r2SCAN shifted to the HSE06 gap gives Bi6MgO15P2 [C2, no. 5] a 589 nm index of refraction with vibration direction approximately normal to (100) of 2.11, a refractive index at 589 nm for light polarized along b of 2.16 and a n (λ = 589 nm, E at 3° to c) of 2.16. DFT (r2SCAN) gives CuRh4Ti3 [R-3m, no. 166] a CIE L* of 77, an a* value of 0.00, a color parameter b* of -5 and a chroma in the CIE L*a*b* colour space of 5. r2SCAN+rVV10 gives NaSbTe2 [R-3m, no. 166] an effective mass of electrons of 0.18 m₀. DFT (r2SCAN) gives Au2HfPd [Pmmn, no. 59] an unscreened plasma energy of the conduction electrons of 4.54 eV, a minimum unscreened ħω_p over polarizations of 3.52 eV, a lowest plasmon frequency of 11.11 eV, a solar energy absorption of an opaque layer of 47 %, a daylight transmittance of a 10 nm film of 34 % and a spectral extent of optical hyperbolicity of 0.00 eV.